- MgScGaO₄ (#160): SevenNet-0 (machine-learned potential) (remark: without LO-TO splitting) ω_max(Γ) 642 cm^-1
- FeCoNi₂B₂ (#42): SevenNet-0 (machine-learned potential) (remark: without LO-TO splitting) ω_max(Γ) 541 cm^-1
- Al₅As₄Sb (#160): DFT-PBEsol (remark: without LO-TO splitting) ω_max(Γ) 379 cm^-1
- NaLiY₂Se₄ (#12): MACE-MPA-0 (machine-learned potential) (remark: without LO-TO splitting) ω_max(Γ) 243 cm^-1
- Hf₃CN₂ (#139): DFT-PBE (remark: without LO-TO splitting) ω_max(Γ) 568 cm^-1
- Fe₂Co₅ (#12): EAM (force field) (remark: without LO-TO splitting) ω_max(Γ) 299 cm^-1
- Sn2GeSeTe2 (P3m1): MACE-MPA-0 (machine-learned potential) (remark: without LO-TO splitting) ω_max(Γ) 162 cm^-1
- Ni2AuInBi (P3m1): DFT-PBEsol (remark: without LO-TO splitting) ω_max(Γ) 196 cm^-1
- In₃Ga₂P₅ (#119): PET-OMAD-S (machine-learned potential) (remark: without LO-TO splitting) ω_max(Γ) 349 cm^-1
- Ti₂AuCu (#99): DFT-PBEsol (remark: without LO-TO splitting) ω_max(Γ) 304 cm^-1
- Sn₃V₂O₈ (#5): rev-vdW-DF2 (remark: without LO-TO splitting) ω_max(Γ) 811 cm^-1
- CdMnS₂ (#31): DFT-PBE (remark: without LO-TO splitting) ω_max(Γ) 291 cm^-1
- In₂S₂Se (#5): DFT-PBE (remark: without LO-TO splitting) ω_max(Γ) 303 cm^-1
- B4N3P (Cm): DFT-PBE (remark: without LO-TO splitting) ω_max(Γ) 1044 cm^-1
- ZrTaB₂ (#166): DFT-PBE (remark: without LO-TO splitting) ω_max(Γ) 617 cm^-1
- PtCu6 (C2/m): PET-OMAD-S (machine-learned potential) (remark: without LO-TO splitting) ω_max(Γ) 242 cm^-1
- CoNiAl2 (I4/mmm): EAM (force field) (remark: without LO-TO splitting) ω_max(Γ) 375 cm^-1
- WGeSi (#107): DFT-PBEsol (remark: without LO-TO splitting) ω_max(Γ) 370 cm^-1
- Ga2Al2GeO8 (C2/m): MACE-MPA-0+D3(BJ) (machine-learned potential) (remark: without LO-TO splitting) ω_max(Γ) 784 cm^-1
- Hf₅CN₄ (#87): DFT-PBE (remark: without LO-TO splitting) ω_max(Γ) 605 cm^-1
- NiCuAl₂ (#123): DFT-PBE (remark: without LO-TO splitting) ω_max(Γ) 347 cm^-1
- HfSiC₂ (#156): PET-OMAD-S (machine-learned potential) (remark: without LO-TO splitting) ω_max(Γ) 823 cm^-1
- Sr₂AgAuBi₂ (#187): DFT-PBE (remark: without LO-TO splitting) ω_max(Γ) 125 cm^-1
- Ru₂Pt₂NiAl₅ (#99): DFT-PBE (remark: without LO-TO splitting) ω_max(Γ) 373 cm^-1
- WMo₂Si₆ (#21): DFT-PBEsol (remark: without LO-TO splitting) ω_max(Γ) 422 cm^-1
- Si₉C (#160): PET-MAD-S 1.6 (machine-learned potential) (remark: without LO-TO splitting) ω_max(Γ) 755 cm^-1
- TiSnS4 (Imma): PET-OMAD-S (machine-learned potential) (remark: without LO-TO splitting) ω_max(Γ) 349 cm^-1
- TiTaNbC₃ (#156): PET-MAD-S 1.6 (machine-learned potential) (remark: without LO-TO splitting) ω_max(Γ) 604 cm^-1
- PtCuGaAs (#156): DFT-PBEsol (remark: without LO-TO splitting) ω_max(Γ) 246 cm^-1
- CsKBr2 (R-3m): PET-MAD-S 1.6+D3(BJ) (machine-learned potential) (remark: without LO-TO splitting) ω_max(Γ) 127 cm^-1
- NbMnN (#109): PET-OMat-S (machine-learned potential) (remark: doubtful: it relaxed to a cell whose proportions differ from the given one's by over 8%; without LO-TO splitting) ω_max(Γ) 602 cm^-1
- In4AlP2As3 (R3m): DFT-PBE (remark: without LO-TO splitting) ω_max(Γ) 358 cm^-1